First-principles data

Q: What does r2SCAN + Boltzmann transport give for hexagonal tungsten carbide in #187 (remark: this method missed its lab check)?
A: The a-axis electron mean free path at 295 K, ρλ/ρph is 21.0 nm, the electron mean free path λ along c at 295 K, from the ρλ product and the phonon-limited resistivity is 25.1 nm, the electron mean free path along [100], weighted by contribution to the current, at 295 K is 24.1 nm and the current-weighted electron mean free path along the c axis at 295 K is 27.8 nm.

Q: What does RPBE + Boltzmann transport give for Cu₂LiGe in #225 (remark: the same calculation in r2SCAN missed its lab check)?
A: The electron mean free path at 295 K, ρλ/ρph is 11.7 nm and the current-weighted electron MFP at 295 K is 12.8 nm.

Task: estimate the r2SCAN + Boltzmann transport result for 9R Li in R-3m.
Answer: a-axis electron mean free path at 295 K, ρλ/ρph 10.6 nm, electron mean free path λ along c at 295 K, from the ρλ product and the phonon-limited resistivity 11.0 nm, electron mean free path along [100], weighted by contribution to the current, at 295 K 11.3 nm and current-weighted electron mean free path along the c axis at 295 K 11.7 nm

Q: What does RPBE + Boltzmann transport give for L10 ZnPt (remark: the same calculation in r2SCAN missed its lab check)?
A: The a-axis electron mean free path at 295 K, ρλ/ρph is 31.5 nm, the electron mean free path λ along c at 295 K, from the ρλ product and the phonon-limited resistivity is 30.8 nm, the electron mean free path along [100], weighted by contribution to the current, at 295 K is 33.7 nm and the current-weighted electron mean free path along the c axis at 295 K is 32.8 nm.

Task: estimate the r2SCAN + Boltzmann transport result for half-Heusler SnAuMg (remark: this method missed its lab check).
Answer: electron mean free path at 295 K, ρλ/ρph 16.3 nm and current-weighted electron MFP at 295 K 17.1 nm

Task: estimate the r2SCAN+SOC + Boltzmann transport result for ThCr2Si2-type Ir₂YSi₂ (remark: the same calculation in r2SCAN missed its lab check).
Answer: a-axis electron mean free path at 295 K, ρλ/ρph 8.15 nm, electron mean free path λ along c at 295 K, from the ρλ product and the phonon-limited resistivity 10.4 nm, electron mean free path along [100], weighted by contribution to the current, at 295 K 9.84 nm and current-weighted electron mean free path along the c axis at 295 K 11.2 nm

Q: What does r2SCAN+SOC + Boltzmann transport give for AuCu3-type YSn3 in Pm-3m (remark: the same calculation in r2SCAN missed its lab check; the phonons aren't converged; the mean free path is too short for Boltzmann transport to be reliable)?
A: The electron mean free path at 295 K, ρλ/ρph is 2.83 nm and the current-weighted electron MFP at 295 K is 3.13 nm.

Task: estimate the r2SCAN+SOC + Boltzmann transport result for delta-Al₃Pd₂ in #164 (remark: the same calculation in r2SCAN missed its lab check).
Answer: a-axis electron mean free path at 295 K, ρλ/ρph 23.0 nm, electron mean free path λ along c at 295 K, from the ρλ product and the phonon-limited resistivity 25.0 nm, electron mean free path along [100], weighted by contribution to the current, at 295 K 24.7 nm and current-weighted electron mean free path along the c axis at 295 K 27.4 nm

Q: What does r2SCAN+SOC + Boltzmann transport give for β-zirconium monosilicide (remark: the same calculation in r2SCAN missed its lab check)?
A: The a-axis electron mean free path at 295 K, ρλ/ρph is 17.9 nm, the b-axis electron mean free path at 295 K, ρλ/ρph is 16.8 nm, the electron mean free path λ along c at 295 K, from the ρλ product and the phonon-limited resistivity is 18.8 nm, the electron mean free path along [100], weighted by contribution to the current, at 295 K is 19.9 nm, the current-weighted electron MFP along b at 295 K is 18.0 nm and the current-weighted electron mean free path along the c axis at 295 K is 20.4 nm.

Q: What does r2SCAN + Boltzmann transport give for Al₃Ru₂ in #139 (remark: this method missed its lab check)?
A: The a-axis electron mean free path at 295 K, ρλ/ρph is 22.0 nm, the electron mean free path λ along c at 295 K, from the ρλ product and the phonon-limited resistivity is 15.1 nm, the electron mean free path along [100], weighted by contribution to the current, at 295 K is 26.9 nm and the current-weighted electron mean free path along the c axis at 295 K is 15.3 nm.

Task: estimate the RPBE + Boltzmann transport result for Co₂YSi₂ in #139 (remark: the same calculation in r2SCAN missed its lab check).
Answer: a-axis electron mean free path at 295 K, ρλ/ρph 8.81 nm, electron mean free path λ along c at 295 K, from the ρλ product and the phonon-limited resistivity 10.7 nm, electron mean free path along [100], weighted by contribution to the current, at 295 K 10.1 nm and current-weighted electron mean free path along the c axis at 295 K 11.4 nm

Task: estimate the r2SCAN + Boltzmann transport result for Ti2AlC MAX phase in P63/mmc (remark: this method missed its lab check).
Answer: a-axis electron mean free path at 295 K, ρλ/ρph 15.0 nm, electron mean free path λ along c at 295 K, from the ρλ product and the phonon-limited resistivity 16.0 nm, electron mean free path along [100], weighted by contribution to the current, at 295 K 15.7 nm and current-weighted electron mean free path along the c axis at 295 K 16.5 nm

Q: What does r2SCAN+SOC + Boltzmann transport give for CsCl-type AgSc (remark: the same calculation in r2SCAN missed its lab check)?
A: The electron mean free path at 295 K, ρλ/ρph is 4.93 nm and the current-weighted electron MFP at 295 K is 5.06 nm.

Task: estimate the r2SCAN + Boltzmann transport result for Co₂CaSi₂ in #139 (remark: this method missed its lab check).
Answer: a-axis electron mean free path at 295 K, ρλ/ρph 13.6 nm, electron mean free path λ along c at 295 K, from the ρλ product and the phonon-limited resistivity 15.4 nm, electron mean free path along [100], weighted by contribution to the current, at 295 K 14.4 nm and current-weighted electron mean free path along the c axis at 295 K 16.0 nm

Task: estimate the PBEsol + Boltzmann transport result for Ir₃V in #221 (remark: the same calculation in r2SCAN missed its lab check).
Answer: electron mean free path at 295 K, ρλ/ρph 9.24 nm and current-weighted electron MFP at 295 K 10.9 nm

Task: estimate the r2SCAN + Boltzmann transport result for Ga₂PtLi in #225 (remark: this method missed its lab check).
Answer: electron mean free path at 295 K, ρλ/ρph 10.4 nm and current-weighted electron MFP at 295 K 11.0 nm